r2SCAN run on Mn₂IrCoGe₂ [P6̄m2], Cu_Ir, site fraction 1/6 finished: density of states within about 0.4 eV of the Fermi energy = 0.488 states/eV per atom, degree of spin polarisation around EF = -16.68 %, total spin moment ms of the cell = 47.68 Bohr magnetons, largest local magnetic moment (spin contribution) = 3.511 Bohr magnetons
PBEsol run on MgZnO2 [C2/m], neutral Mg vacancy, 48-atom cell (remark: doubtful: the moment doesn't fit the electron count, so bands are partly filled on this k-mesh) finished: total spin moment ms of the cell = 0.839 Bohr magnetons, largest local magnetic moment (spin contribution) = 0.079 Bohr magnetons
PBE run on InScZnO₄ (112̄0) surface [R3m], 5.1 Å thick finished: VBM depth below vacuum = 5.10 eV
TPSS run on Mg₆SiSnGe [Imm2] (remark: doubtful: the gap is so narrow that the bands may be crossed or inverted) finished: theoretical E_gap = 0.02 eV
PBE run on SnPtS₄ [P3̄m1], Sb_Pt, site fraction 1/4 (remark: doubtful) finished: total spin moment ms of the cell = 0.014 Bohr magnetons, largest local magnetic moment (spin contribution) = 0.001 Bohr magnetons
PBEsol run on SnSi₅C₆ [P3m1], P_C (site 2 of 6), site fraction 1/24 finished: a = 3.185 Å, c-axis length = 15.67 Å, mean distance between the dopant and its 4 nearest neighbours = 2.183 Å, ΔV/V (per-atom volumes) = 2.318 %
PBEsol run on titanium monoaluminide [P6̄m2] finished: mean atomic volume = 16.2 Å³/atom
PBE+D3(BJ) run on Li₂SnN₂ (112̄0) surface [P3̄m1], 8.1 Å thick (remark: doubtful: it includes the strain energy of another functional's geometry) finished: surface energy = 1.92 J/m2
rev-vdW-DF2 run on hafnium(IV) telluride [P3̄m1] finished: density of states within about 0.2 eV of the Fermi energy = 0.197 states/eV per atom, mean Fermi velocity ⟨vF⟩ = 3.947 10⁵ m/s
PBEsol run on GeSiN2O [Cm], neutral N vacancy (next to 1 Ge and 2 Si), 30-atom cell finished: total spin moment ms of the cell = 1 Bohr magnetons, largest local magnetic moment (spin contribution) = 0.054 Bohr magnetons
PBE run on CsTlSnF₆ [P3m1] finished: incompressibility = 9 GPa
PBEsol run on ordered Cd₀.₅Zn₀.₅Te (110) surface [I4̄2d], 4.5 Å thick finished: VBM depth below vacuum = 5.40 eV
rigid-ion Morse (force field) run on Mg₄SnSiO₈ [F4̄3m] finished: incompressibility = 149 GPa
PBE run on YSc₂N₃ [C2/m] finished: formation energy from the elements = -1.78 eV/atom
PBEsol run on CaMgO₄ [P2₁/c] finished: mean atomic volume = 11.0 Å³/atom
PBE run on MoSiC₂ (112̄0) surface [P6₃mc], 7.8 Å thick finished: density of states within about 0.2 eV of the Fermi energy = 0.506 states/eV per atom
HSE06+D3(BJ) run on aluminum orthoniobate [Pbcn] finished: theoretical maximum bandgap in the neighbourhood of the Fermi energy = 4.236 eV, theoretical HOMO-LUMO energy gap ΔEHL = 4.236 eV
PBEsol run on K₄AgAuSbAs [Cm] finished: incompressibility = 21 GPa
r²SCAN+D3(BJ) run on ordered Mo₀.₅W₀.₅S₃ [P4cc] finished: effective mass of electrons = 0.40 m_0
PET-OMat-S (machine-learned potential) run on CuIn2PS2 [I-4m2] finished: mean atomic volume = 23.2 Å³/atom
PET-OMat-S (machine-learned potential) run on Al2SbAs [P-4m2] finished: incompressibility = 57 GPa
PBE+D3(BJ) run on Hg₂PBr [R3m], freestanding sheet, 2-layer stack finished: mean NN distance = 2.579 Å, vertical distance between the top and bottom atoms = 11.40 Å, average layer-to-layer distance = 7.353 Å
LDA run on Cs3RbO2 [R-3m] finished: formation energy from the elements = -1.14 eV/atom
MACE-MPA-0 (machine-learned potential) run on Cs₂NaGaCl₆ [R3̄m] finished: highest phonon frequency at q = 0 for the cell used in the calculation = 279.8 cm^-1